Compound  Space group  Theory  Volume [Å³ per atom]
Hf2CoPt5  No. 38  DFT (r2SCAN)  15.7